Simulation summary

Task: estimate the RPBE//r2SCAN+rVV10 result for the reaction RuO4 → RuO3* + O* (dissociative adsorption) on clean (111) surface of Cu (A = 0.88 nm² per surface cell) (remark: not checked against measurements; a structure isn't fully relaxed).
Answer: reaction energy (from the separated reactants to the product) -0.42 eV

Q: What does optB88-vdW//rev-vdW-DF2 give for the reaction Ru(EtCp)(dmpd)* → Ru(cyclo[C(CH2CH2)CHCHCHCH])(dmpd)* + H* on Ru(10-11) (dmpd: 2,4-dimethylpentadienyl) (remark: this method puts whole depositions too far uphill)?
A: The reaction energy (each species adsorbed separately) is -3.29 eV.

Task: estimate the optB88-vdW//rev-vdW-DF2 result for the reaction H2O* + F* → HF* + OH* on the Mo(110) surface (remark: not checked against measurements).
Answer: reaction energy (each species adsorbed separately) 0.28 eV

Q: What does r2SCAN+rVV10//rev-vdW-DF2 give for H loss from C6H6* to give H* and cyclic CCHCHCHCHCH* on Rh(111) (remark: not checked against measurements; the slab's lower magnetic state isn't used)?
A: The reaction energy (each species adsorbed separately) is 0.56 eV.

Q: What does optB88-vdW//rev-vdW-DF2 give for the reaction cyclo[CCH(O)CH2CH2CCHCH2CH2]* → cyclo[CCH(O)CH2CH2CCHCH2CH]* + H* on Ir(111) (remark: not checked against measurements)?
A: The reaction energy (each species adsorbed separately) is -0.58 eV.

Q: What does RPBE//r2SCAN+rVV10 give for the reaction O-H* + SiMe3(NMe2) → O-SiMe3* + HNMe2 (SiMe3(NMe2) = (dimethylamino)trimethylsilane) on TiN(111), with a full layer of O in the places of the next N, and H on one O in three (0.93 nm² cell) (remark: not checked against measurements)?
A: The reaction energy (from the separated reactants to the adsorbed products) is 0.03 eV, the reaction energy (from the separated reactants to the separated products) is 0.00 eV and the desorption energy of the gaseous product is -0.03 eV.

Task: estimate the r2SCAN+rVV10//rev-vdW-DF2 result for the reaction dmap* → CH3CHCH2N(CH3)CH3* + O* on Al-terminated θ-CuAl2(001) (dmap: 1-dimethylamino-2-propoxide) (remark: not checked against measurements).
Answer: reaction energy (each species adsorbed separately) -1.19 eV

Task: estimate the HSE06-D3(BJ)//r2SCAN+rVV10 result for the etch step (*Si)SiF3 + F(g) → *Si• + SiF4(g) (F• breaking the last Si-Si back bond; once the site has reacted with 2 F2; Ge in place of one of the site's Si neighbours) on F-terminated Si(100)-(2×1), one F per dimer atom (surface area of 1.18 nm² per cell) (remark: not checked against measurements).
Answer: reaction energy (from the separated reactants to the separated products) -4.11 eV